Simulation summary

Calculations on TiHfCN [R3m] with r2SCAN yield a DOS within ~0.2 eV of E_F of 0.294 states/eV per atom and an average electron speed at the Fermi level of 6.783 10⁵ m/s. Calculations on neutral Si on the C site (site 3 of 5) in 15R-SiC [R3m] (40-atom supercell, Si-rich conditions) with LDA (remark: doubtful) yield an energy of formation of 4.12 eV. With LDA, we obtain for the (110) surface of GeSiO4 [I41md] (4.3 Å film) an ionization potential of 8.99 eV. With PBEsol, we obtain for the (11-20) surface of ZrMoN2 [P-6m2] (5.9 Å film) a surface energy σ of 2.38 J m⁻². With PBEsol, we obtain for a (112̄0)-oriented In₂GaSbAs₂ surface [P3m1] (8.6 Å thick film) a surface energy σ of 0.42 J m⁻². Calculations on Zn₂InGaAl₂O₈ [C2/m] with PBE (remark: doubtful: it includes the strain energy of another functional's geometry) yield a mixing energy relative to ZnInAlO₄ and ZnGaAlO₄ in the Imma structure of 5.073 meV/atom. With PBE, we obtain for Mn substituting for Ni (site 3 of 3) in Fe2Co3Ni3 [Pmmm] (16.7% Mn) a DOS within ~0.4 eV of E_F of 0.974 states/eV per atom, a spin polarisation of the electronic states near the Fermi level of -40.24 %, a total spin moment per cell of 26.33 μ_B and a largest atomic spin magnetic moment of 2.920 μ_B. Calculations on a (100)-oriented Sr₂ZrTiO₆ surface [I4/m] (5.6 Å thick film) with SevenNet-0+D3(BJ) (machine-learned potential) yield a surface energy σ of 1.10 J m⁻². With PBE, we obtain for the neutral Al vacancy (site 2 of 2) in Ga₂AlAs₃ [Pm] (24-atom cell, chemical potentials of the pure elements) an energy of formation of 3.46 eV. With PBE, we obtain for a neutral S vacancy (site 1 of 3) in a sheet of Hf2ZrSeS5 (36-atom cell) (remark: doubtful) an E_vac − E_F of 5.10 eV. Calculations on P replacing O (3-fold site) in LaSc₂RuO₆ [R3] (sublattice concentration 1/24) with r2SCAN (remark: doubtful: it includes the strain energy of another functional's geometry) yield a substitutional energy of 4.23 eV. With AM05, we obtain for ZrTiNbN3 [Imm2] a DOS within ~0.2 eV of E_F of 0.390 states/eV per atom. With PBE, we obtain for Cd₈TeSe₆S [F4̄3m] a mean atomic volume of 30.1 Å^3/atom. Calculations on GaScAl₂O₆ [P2₁/c] with PBE yield a bulk modulus B of 166 GPa. With PBEsol, we obtain for MnZn [Pm3̄m] a net magnetization of 1.39 μ_B/atom. Calculations on a (010)-oriented NiSi surface [Pmmn] (11.4 Å thick film) with LDA (remark: doubtful: it includes the strain energy of another functional's geometry) yield a surface energy σ of 2.02 J m⁻².